Simulation summary

At the GGA-PBEsol level, Ti3Ir2NiIn2Al in No. 38 (remark: without LO-TO splitting) shows a highest zone-center phonon of 369 cm-1.
At the MS1 level, aluminum on the tin site (site 1 of 3) in Ba2AgIn3Sn4 in No. 21 (1/12 substitution) shows a density of states within about 0.4 eV of the Fermi level of 0.330 states/eV per atom.
According to HSE, Sb substituting for Se (site 1 of 3) in Cs2GeSe3 in C2/m (1 in 18) has a lattice constant a of 14.67 Å, a lattice constant b of 7.562 Å, a lattice constant c of 10.67 Å, a mean distance from the doped site to its 2 nearest neighbours of 2.634 Å and a change in volume per atom of 1.479 %.
At the HISS level, CdZnSeTe in No. 160 shows a calculated widest gap near the Fermi level of 1.091 eV and a calculated gap between filled and empty levels of 1.091 eV.
According to PET-MAD-S 1.6+D3(BJ) (machine-learned potential), Mg2Ta4Se3S5 in Pm has a volume of 18.8 Å³/atom.
According to PBEsol+D3(BJ), mercury on the aluminum site (site 1 of 3) in InGa4Al3As8 in No. 6 (1/6 substitution) (remark: doubtful: it includes the strain energy of another functional's geometry) has a substitution energy of 1.69 eV.
According to AM05, a neutral niobium antisite on the tantalum site (site 2 of 2) in V2NbTa2C5 in No. 160 (relative to the pure elements, supercell of 40 atoms) (remark: doubtful: it includes the strain energy of another functional's geometry) has a formation energy of 0.24 eV.
At the HLE16 level, the (11-20) surface of Li3CuCl4 in R3m (3.8 Å film) shows an electron affinity of 2.75 eV.
According to r²SCAN, silver on the copper site (site 2 of 2) in Cu2I3 in No. 9 (1/12 substitution) has a lattice constant a of 7.289 Å, a lattice constant b of 12.68 Å, a lattice constant c of 7.215 Å, a mean distance from the doped site to its 4 nearest neighbours of 2.783 Å and a change in volume per atom of 1.671 %.
According to r²SCAN, a neutral cobalt monovacancy (next to 6 Co, 7 Ga and 1 Sn) in Co4Ga3Sn in No. 166 (32-atom host supercell) (remark: doubtful) has a mean outward shift of the defect site's first shell of neighbours of -0.016 Å and a largest shift of a host atom of 0.182 Å.
According to r²SCAN, chlorine on the boron site (site 1 of 2) in Ta3AlB8 in No. 191 (4.17% Cl-doped) has a density of states within about 0.4 eV of the Fermi level of 0.196 states/eV per atom.
At the GGA-PBEsol level, cobalt on the magnesium site in MgTa2O6 in No. 136 (1/4 substitution) shows a substitution energy of 4.76 eV.
At the TASK level, ordered AgCl0.5Br0.5(1 1 0) in No. 122 (10.6-Å-thick slab) shows a calculated smallest direct gap of 2.720 eV.
At the PET-MAD-S 1.6 (machine-learned potential) level, BaGa(11-20) in No. 194 (8.4-Å-thick slab) shows a surface energy of 0.62 J/m2.
At the LDA level, ordered In3Se3.5S0.5 in No. 12 (near configuration) shows a density of states within about 0.4 eV of the Fermi level of 0.182 states/eV per atom.
At the GGA-PBEsol level, Ir substituting for Rh in RhZn7 in Fm-3m (1 in 4) shows a density of states within about 0.4 eV of the Fermi level of 0.344 states/eV per atom.
At the GGA-PBEsol level, CuNb2O6(1 0 0) in No. 2 (7.3-Å-thick slab) (remark: not the ground state) shows a magnetic moment of 0.11 μB/atom.
At the GGA-PBEsol level, zinc on the silicon site in Nb5Si2P in No. 69 (1/8 substitution) shows a density of states within about 0.4 eV of the Fermi level of 0.471 states/eV per atom.
According to TASK, an isolated sheet of SbSeCl in No. 166 (2-layer) has a hole mass (harmonic mean over directions) of 1.120 m_e.
At the vdW-DF-C09 level, Zr2PdZn2 in No. 127 (remark: doubtful: it includes the strain energy of another functional's geometry) shows a formation energy of -0.40 eV/atom.
At the LDA level, ZrMoGe(1 0 0) in No. 62 (7.0-Å-thick slab) shows a work function of 3.37 eV.
According to r²SCAN, the (001) surface of LaPdIn2 in Cmcm (18.7 Å film) has a mean distance to the nearest neighbour of 2.871 Å, a distance between the film's outermost nuclei of 17.71 Å and a shortest distance between two atoms of 2.762 Å.
According to HSE, a (010)-oriented film of ordered Hg0.75Zn0.25S (film thickness ~8 Å, plane indexed on the ordered lattice, Se replacing the outermost S atoms) has a calculated smallest direct gap of 1.805 eV.
At the HISS level, TaNbPd12Zn2 in No. 139 shows a volume of 14.9 Å³/atom.
According to r2SCAN+D3(BJ), Ta4GaC3 in P63/mmc has a formation energy of -0.71 eV/atom.
At the EAM (force field) level, Ag4Au5Cu in P2/m shows a shear modulus (Hill average) of 35.43 GPa, a Young's modulus (Hill average) of 98.12 GPa, a highest zone-centre vibration of the computed cell of 169.5 cm⁻¹, a Poisson's ratio (Hill average) of 0.385, a longitudinal speed of sound in a polycrystal of 3.545 km/s and a transverse speed of sound in a polycrystal of 1.534 km/s.
At the HSE level, Mg2Cd3Se2Te3 in No. 8 shows a volume of 31.7 Å³/atom.
According to vdW-DF3-opt1, LaYBi in P4/nmm has a density of states within about 0.4 eV of the Fermi level of 1.119 states/eV per atom.
According to LDA, Ca2AlBiO6 in No. 14 (remark: doubtful) has a hole mass (harmonic mean over directions) of 3.231 m_e.
According to GGA-PBEsol, a (100) film of BaAu3Ge (about 12 Å thick (on the ordered crystal's own axes), with Ag for the outermost Au) has a mean distance to the nearest neighbour of 2.685 Å, a height between the outermost atoms of 9.876 Å and a distance from a replaced site to the nearest atom of the rest of the film of 2.483 Å.
At the r²SCAN level, TaPd9Sb2 in P4/mmm shows a density of states within about 0.4 eV of the Fermi level of 0.492 states/eV per atom.
According to revTPSS, Hf3Zr3B3N2 in No. 8 (remark: doubtful: it includes the strain energy of another functional's geometry) has an energy of mixing from Zr6B3N2 and Hf6B3N2 in the C2/m structure of 3.000 meV/atom.